First-principles data

MgZnO2 (P-6m2) (-0.8% strain applied along the [0001] axis) was studied in DFT (PBEsol), where its average transverse strain equals 0.248 %. Within WC, W2MoCrN4 (P-3m1) (+1.5% strain along [11-20], no Poisson relaxation) (remark: doubtful) is found to have a near-Fermi-level density of states (DOS, window half-width ≈ 0.2 eV) of 0.462 states/eV per atom.